formula; space group; case; theory; remark; result
wurtzite AlN; P63mc; Pt on Al's site, in its lowest form at each charge; HSE; not checked against measurements; "hydrostatic strain-induced shift in formation energy for charge state q = +1 at ΔV/V = -1.5%, with EF at the valence band maximum 109 meV; hydrostatic strain-induced shift in formation energy for charge state q = +1 at ΔV/V = +1.5%, with EF at the valence band maximum -106 meV; change in defect formation energy at -2% biaxial strain in the (001) plane for charge state +1, with the Fermi level at the VBM 257 meV; change in defect formation energy at +2% biaxial strain in the (001) plane for charge state +1, with the Fermi level at the VBM -268 meV; ΔE_form (-1% strain, uniaxial stress ∥ [100], q = +1, EF at VBM, most stable orientation) 41 meV; ΔE_form (+1% strain, uniaxial stress ∥ [100], q = +1, EF at VBM, most stable orientation) -47 meV"
hafnium zirconate; Pc; complex formed by H in an interstitial position and a Hf-site vacancy (H(i)–V(Hf)), atomically ordered alloy, global-minimum geometry for each charge state q; HSE; not checked against measurements; "hydrostatic strain-induced shift in formation energy for charge state q = -1 at ΔV/V = -1.5%, with EF at the valence band maximum 90 meV; hydrostatic strain-induced shift in formation energy for charge state q = -1 at ΔV/V = +1.5%, with EF at the valence band maximum -98 meV; change in defect formation energy at -2% biaxial strain in the (001) plane for charge state -1, with the Fermi level at the VBM -79 meV; change in defect formation energy at +2% biaxial strain in the (001) plane for charge state -1, with the Fermi level at the VBM -71 meV; strain-induced shift in formation energy for charge state q = -1 with EF at the valence band maximum, uniaxial stress along [100], ε = -1% -72 meV; strain-induced shift in formation energy for charge state q = -1 with EF at the valence band maximum, uniaxial stress along [100], ε = +1% 57 meV"
theta-CuAl2; I4/mcm; Mg on Cu's site; GGA-PBEsol; not checked against measurements; "hydrostatic strain-induced shift in formation energy at ΔV/V = -1.5% 127 meV; hydrostatic strain-induced shift in formation energy at ΔV/V = +1.5% -126 meV; change in defect formation energy at -2% biaxial strain in the (001) plane 220 meV; change in defect formation energy at +2% biaxial strain in the (001) plane -189 meV; ΔE^f (σ ∥ [100], ε = -1%) 32 meV; ΔE^f (σ ∥ [100], ε = +1%) -31 meV"
cubic scandium sesquioxide; Ia-3; N substituting for O (N(O)), ground-state configuration in each charge state; HSE; "the supercell may bias an open shell's anisotropy; not checked against measurements"; "ΔE^f (q = 0, hydrostatic, ΔV/V0 = -1.5%) 40 meV; ΔE^f (q = 0, hydrostatic, ΔV/V0 = +1.5%) -40 meV; change in defect formation energy at -2% biaxial strain in the (001) plane, most favorable orientation, charge state 0 -12 meV; change in defect formation energy at +2% biaxial strain in the (001) plane, most favorable orientation, charge state 0 -97 meV; E_form(ε = -1%) − E_form(ε = 0), uniaxial σ ∥ [110], q = 0, lowest-energy orientation -4 meV; E_form(ε = +1%) − E_form(ε = 0), uniaxial σ ∥ [110], q = 0, lowest-energy orientation -28 meV"